formula; system; theory; remark; defect formation energy E_f for q = +3 [eV]; defect formation energy E_f for q = +2 [eV]; defect formation energy E_f for q = +1 [eV]; defect formation energy E_f for q = 0 [eV]; defect formation energy E_f for q = -1 [eV]
N-vacancy defect near the interface of pseudomorphically strained Al0.5Ga0.5N on GaN(0001); 6.1 Å into the Al0.5Ga0.5N from interface 1, the Ga face, (0001), of GaN against Al0.5Ga0.5N, at a site bonded to 2 Al + 2 Ga, Fermi level at the VBM of GaN, against N2 molecules; HSE06; "one site in one model; not checked against measurements"; 0.65; 1.24; 1.75; 5.05; 8.61